Calculated properties

| crystal | space group | case | method | remark | result |
|---|---|---|---|---|---|
| CH₃C(CH)N(ads) → CH₃CN(ads) + CH(ads) on NiSi(010) (Ni–Si termination, axis order b < a < c) | - | - | RPBE//rev-vdW-DF2 | the barrier may be too low, as DFT didn't follow the whole path | activation barrier relative to the adsorbed reactant 1.28 eV |
| bilayer of GaSe-type GaInTe2 (Te-In-Ga-Te from the bottom) on GaSe-type GaInTe2 (Te-Ga-In-Te from the bottom) in AbbA CbbC stacking | - | stacking sequence read from the bottom up, capital letters denote anions | r2SCAN+rVV10 | not checked against measurements | ΔE w.r.t. AbbA BaaB stacking 4.25 meV per unit cell; vertical separation between the closest atomic planes of neighboring layers 3.435 Å; interlayer shear mode (SM) frequency for rigid layers 11.3 1/cm; LB mode frequency (rigid-layer approximation) 19.3 1/cm |
| scission of surface-bound CHNC into surface-bound CH and CN on the Al/Ru termination of RuAl(110) | - | - | r2SCAN+rVV10//rev-vdW-DF2 | not checked against measurements; the slab's lower magnetic state isn't used | reaction energy for separately adsorbed reactants and products -1.20 eV |
| zinc-blende GaP | F-43m | Ag on Ga's site, net spin 3 μB at charge +1 and 2 μB at charge 0 | DFT-r2SCAN | the spin is unsure; one charge would lose its carrier to a band; this method missed its lab check | charge-state transition level (+/0) referenced to the VBM -0.09 eV; charge-state transition level (+/0) under the CBM 1.94 eV |
| O vacancy near the interface of a ZrO₂ and SiO₂ bilayer on Si(001), ZrO₂ outermost | - | 1.7 Å inside a-SiO₂, from interface 3, the second interface of SiO₂ with ZrO₂, at a 2-fold Si-coordinated site | TASK | one site in one model; one charge is only metastable; includes a wider rearrangement of the stack; not converged with the cell's size; the same calculation in HSE06 missed its lab check | thermodynamic transition level ε(+2/+1) relative to the Si valence band maximum 1.47 eV |
| Cl diffusion along the coincidence interface of Cu(001) with TiN(001) | - | coincidence-site match of 13:9 surface cells, θ = 33.7°, TiN strain 1.5%, 1.5% | DFT-PBEsol | the same calculation in r2SCAN missed its lab check; an idealized interface | segregation energy referenced to the solute's lowest-energy site in bulk Cu (negative values favor segregation) -1.69 eV |
| ordered In₀.₂₅Al₀.₇₅P | P4̄3m, No. 215 | Mn in an interstitial position (Mnᵢ), ordered alloy, elemental reference states for all atomic chemical potentials | rev-vdW-DF2 with HSE06 band edges | a lower state may be missing; not checked against measurements | formation energy with the Fermi level at midgap 1.79 eV; most stable charge state with the Fermi level at midgap 2 e |
| H-covered diamond(110) | - | neutral S atom on C's site, 1.07 nm² cell | r2SCAN+rVV10 | a carrier lies partly on the slab's underside; the dopant has lost some of that site's bonds; the reference's carrier lies at the surface, so it depends on that one's depth | mean distance from S in the second atomic layer to its bonded host neighbours 1.74 Å |
| solute Mn at the coherent Ir(111)/Ru(0001) heterointerface | - | areal solute density 1/0.77 nm⁻², commensurate 1:1 surface cells, θ = 0°, ε(Ru) = 0.5%, 0.5% | DFT-r2SCAN | this method missed its lab check; an idealized interface, with no sites tried inside the Ru; the conductor would break within itself first | effect of solute on work of separation, per solute atom, Rice-Wang (positive = cohesion-enhancing, negative = embrittling), Ru-side fracture surface carrying the solute 0.79 eV; change in the Griffith work of interfacial separation due to the solute (solute on the Ru fracture surface) 0.16 J/m^2 |
| H-saturated 4H-SiC(0001̄) (one H on each topmost C) after 4.1 HF/nm² of adsorption | - | reaction HF(g) → HF(surface, split or whole), A = 0.98 nm² per surface cell | RPA@PBEsol//r2SCAN+rVV10 | r2SCAN+rVV10 missed its lab check on metals; a rebuilt layer, which a real surface needn't reach; on the hexagonally stacked one of this polytype's two terraces | average ΔE of reaction over the coverage range from zero to the present coverage -1.05 eV |
| the reaction Al(CH3)3* → Al(CH3)2* + CH3* on Al-terminated Ni2Al3(10-11) | - | - | harmonic transition-state theory on RPBE//rev-vdW-DF2 | the saddle has no imaginary mode on a rigid slab | log10 k_f(200 °C) in s⁻¹ 12.9; log10 k_f(300 °C) in s⁻¹ 12.8; log10 k_f(400 °C) in s⁻¹ 12.8; log10(k_rev/s⁻¹) at 300 °C, per site at unit coverages 6.8; log10 γ at 300 °C, γ = reaction probability per gas-surface collision -2.0 |
| a parallel bilayer of MgBr2 on GaSe in AbbA BcA stacking | - | sites lettered from the bottom, anions in capitals, strained to a common lattice | r2SCAN+rVV10 | not checked against measurements | vertical separation between the closest atomic planes of neighboring layers 3.331 Å; change in electrostatic potential from the bottom vacuum to the top vacuum 102.9 mV; interlayer shear mode (SM) frequency for rigid layers 13.5 1/cm; LB mode frequency (rigid-layer approximation) 27.9 1/cm; net electron gain of the top layer from the bottom layer -2.37 ×10¹² cm⁻² |